Computed values

Calculations on SiH3(NEt2) adsorbed on bare Co(0001) (adsorbed as the whole molecule, 1.19 per square nanometre) with r2SCAN+rVV10 (remark: this method missed its lab check; partly dissociated, with a bond stretched by over 18%; at best metastable, as a reacted form is lower in r2SCAN+rVV10) yield an adsorption energy (negative if bound) of -2.50 eV.
Calculations on CF<sub>4</sub> bound to hydroxylated monoclinic HfO<sub>2</sub>(-111), areal OH densities: terminal 2.3/nm², bridging 2.3/nm² (adsorbed as the whole molecule, 0.76 per square nanometre) with HSE06-D3//r2SCAN+rVV10 (remark: not checked against measurements) yield an adsorption energy (negative if bound) of -0.27 eV.
With rev-vdW-DF2, we obtain for AlH<sub>2</sub>Br* on Mo(110) (remark: this method missed its lab check; some starts fell apart, so it may be short-lived) an adsorption energy (negative if bound) of -3.13 eV and a formation energy (against Al(s), HBr(g) and H2(g)) of -3.30 eV.
With RPBE//rev-vdW-DF2, we obtain for N2 adsorbed on Rh(111) precovered with 7.0 Cl per nm² (1.01 nm² cell) (remark: the same calculation in rev-vdW-DF2 missed its lab check on clean surfaces) an adsorption energy (negative if bound) of 0.04 eV.
With RPBE-D3//r2SCAN+rVV10, we obtain for N<sub>2</sub> adsorbed on silicon (100)-(2×1) with one NH<sub>2</sub> and one H on every dimer, the NH<sub>2</sub> groups lined up on the same side of the row (adsorbed as the whole molecule, 0.85 per square nanometre) (remark: not checked against measurements) an adsorption energy (negative if bound) of -0.11 eV.
Calculations on C2H4 adsorbed on Al-terminated θ-CuAl2(001) precovered with 4.1 C2H5 per nm² (1.46 nm² cell) with r2SCAN+rVV10//rev-vdW-DF2 (remark: the same calculation in rev-vdW-DF2 missed its lab check on clean surfaces; the surface itself rearranges) yield an adsorption energy (negative if bound) of -1.31 eV and a change in adsorption energy from the clean surface (positive if weaker) of 0.13 eV.
With r2SCAN+rVV10//rev-vdW-DF2, we obtain for Sc(acac)3 adsorbed on Al/Sc-terminated Al3Sc(111) (acac: acetylacetonate) (remark: the same calculation in rev-vdW-DF2 missed its lab check) an adsorption energy (negative if bound) of -3.10 eV and a formation energy (against Sc(s), CH4(g), H2O(g) and H2(g)) of 8.75 eV.
Calculations on NH<sub>3</sub> adsorbed on bare bixbyite-structured In<sub>2</sub>O<sub>3</sub>(111) (adsorbed as the whole molecule, 0.56 per square nanometre) with HSE06-D3//r2SCAN+rVV10 yield an adsorption energy (negative if bound) of -1.05 eV.
With RPBE//rev-vdW-DF2, we obtain for cyclopentadiene (C5H6) on the mixed Al/Rh termination of RhAl(110) (remark: the same calculation in rev-vdW-DF2 missed its lab check) an adsorption energy (negative if bound) of -0.42 eV and a formation energy (against CH4(g) and H2(g)) of 6.08 eV.
With RPBE-D3//r2SCAN+rVV10, we obtain for Hf(NMe2)4 adsorbed on bare monoclinic WO3(001) (adsorbed as the whole molecule, 0.92 per square nanometre) (remark: not checked against measurements; the gap nearly closes, so it's sensitive to the cell and method) an adsorption energy (negative if bound) of -1.18 eV.
Calculations on AlMe3 adsorbed on bare Ge(100), with buckled dimers (p(2×2)) (coverage 0.78 per nm², intact) with r2SCAN+rVV10 (remark: this method missed its lab check; counts from the monomer, though the vapour can be largely dimers; at best metastable, as a reacted form is lower in r2SCAN+rVV10) yield an adsorption energy (negative if bound) of -0.82 eV.
Calculations on SiH3(NMe2) adsorbed on α-quartz SiO2(0001) with 9.7 geminal silanols per nm² (adsorbed as the whole molecule, 0.70 per square nanometre) with CCSD(T)-corrected RPA+rSE//r2SCAN+rVV10 (remark: not checked against measurements) yield an adsorption energy (negative if bound) of -0.48 eV.
With HSE06-D3//r2SCAN+rVV10, we obtain for EtI adsorbed on β-Si3N4(0001) with 6.0 NH2 and 6.0 NH per nm² (coverage 0.67 per nm², intact) (remark: not checked against measurements) an adsorption energy (negative if bound) of -0.53 eV.
With ωB97M-V//r2SCAN+rVV10, we obtain for NO adsorbed on a free monolayer of h-BN (coverage 0.74 per nm², intact) (remark: not checked against measurements) an adsorption energy (negative if bound) of -0.13 eV.
Calculations on Zr(MeCp)2Me(OMe) adsorbed on bare Cu(111) (adsorbed as the whole molecule, 0.67 per square nanometre) with r2SCAN+rVV10 (remark: this method missed its lab check) yield an adsorption energy (negative if bound) of -1.21 eV.
Calculations on c-C(CH<sub>2</sub>CH<sub>3</sub>)CH<sub>2</sub>CH<sub>2</sub>CH<sub>2</sub>CH<sub>2</sub>CH/Ru(10-15) with RPBE//rev-vdW-DF2 (remark: the same calculation in rev-vdW-DF2 missed its lab check) yield an adsorption energy (negative if bound) of -0.34 eV and a formation energy (against CH4(g) and H2(g)) of 7.16 eV.